When a (1 1 0) slab of Mn2FeSn (No. 216) (8.4 Å thick) is calculated with DFT-PBEsol, the density of states N(E) averaged over approximately EF ± 0.2 eV is 0.980 states/eV per atom, the near-EF spin polarization is -2.87 % and the highest spin moment of any atom is 3.541 μB.

We ran DFT-r2SCAN on the (11-20) surface of TiPdGe (P-6m2) (6.4 Å film) and found that its density of states N(E) averaged over approximately EF ± 0.2 eV is 0.706 states/eV per atom.

We ran MS-PBEl on a film, in (010) orientation, of Sc4FeGa (film thickness ~12 Å, plane indexed on the ordered lattice, Hf replacing the outermost Sc atoms) and found that its density of states N(E) averaged over approximately EF ± 0.2 eV is 0.973 states/eV per atom.

We ran WC on a (1 1 1) slab of Ti3Ga (No. 221) (13.7 Å thick) and found that its density of states N(E) averaged over approximately EF ± 0.2 eV is 1.314 states/eV per atom.

We ran DFT-HSE06 on a (0 1 0) slab of Fe3Al2 (No. 43) (6.1 Å thick) (remark: doubtful: the cells may differ in a second way, such as a distortion that only some of them made, so their differences needn't come from the stated change) and found that its density of states N(E) averaged over approximately EF ± 0.2 eV is 0.322 states/eV per atom, its near-EF spin polarization is -15.58 % and its highest spin moment of any atom is 2.966 μB.

We ran DFT-HSE06 on Ca3RhIn3Ge2 (No. 189) and found that its density of states N(E) averaged over approximately EF ± 0.2 eV is 0.504 states/eV per atom.

When a (11-20) slab of AlB2-type BaGa2 (No. 191) (4.4 Å thick) is calculated with DFT-r2SCAN (remark: doubtful), the density of states N(E) averaged over approximately EF ± 0.2 eV is 0.438 states/eV per atom.

We ran DFT-HSE06 on Ni4Cu3 (No. 139) and found that its density of states N(E) averaged over approximately EF ± 0.2 eV is 0.352 states/eV per atom, its near-EF spin polarization is -40.13 % and its highest spin moment of any atom is 0.909 μB.

We ran DFT-PBEsol on Ti2PdNi2 (No. 127) and found that its density of states N(E) averaged over approximately EF ± 0.2 eV is 0.599 states/eV per atom.

When a (10-10) slab of ScIrSn (No. 189) (19.5 Å thick) is calculated with BEEF-vdW, the density of states N(E) averaged over approximately EF ± 0.2 eV is 0.588 states/eV per atom.

We ran DFT-PBEsol on Na2Cu2CrTe4 (No. 12) and found that its density of states N(E) averaged over approximately EF ± 0.2 eV is 0.306 states/eV per atom, its near-EF spin polarization is 17.07 %, its Hill-averaged shear modulus GH is 11.89 GPa, its aggregate Young's modulus Y (VRH) is 32.10 GPa, its highest spin moment of any atom is 3.011 μB and its Poisson's ratio (Hill) is 0.349.

When a (1 0 0) slab of YZn2Ga2 (No. 139) (8.1 Å thick) is calculated with DFT-PBEsol, the density of states N(E) averaged over approximately EF ± 0.2 eV is 0.415 states/eV per atom.

When a (1 0 0) slab of Pd4Au3Al (No. 139) (4.1 Å thick) is calculated with DFT-r2SCAN (remark: doubtful), the density of states N(E) averaged over approximately EF ± 0.2 eV is 0.252 states/eV per atom.

When a (0 0 1) slab of Cr6Rh5Pt (No. 71) (5.6 Å thick) is calculated with DFT-PBEsol (remark: doubtful), the density of states N(E) averaged over approximately EF ± 0.2 eV is 1.601 states/eV per atom and the near-EF spin polarization is 1.19 %.

We ran r²SCAN+rVV10 on Co3Al4 (No. 166) and found that its density of states N(E) averaged over approximately EF ± 0.2 eV is 0.684 states/eV per atom.

We ran DFT (LDA) on the (11-20) surface of Sr6Pt2Pd (P-31m) (11.0 Å film) and found that its density of states N(E) averaged over approximately EF ± 0.2 eV is 0.552 states/eV per atom.